compound  symmetry  theory  magnetic moment [μB/atom]  experiment
Fe₃Rh₂ intermetallic  No. 166  r2SCAN meta-GGA  2.25  Fe0.6Rh0.4 (alloy): saturation moment per atom 2.26 μB (0 K)
CaPd₂In intermetallic  No. 225  r2SCAN meta-GGA  0.00  -
indium tin oxide (In₈SnO₈)  No. 225  r2SCAN meta-GGA  0.00  -
chalcopyrite MgP₂Si  -  r²SCANh  0.00  -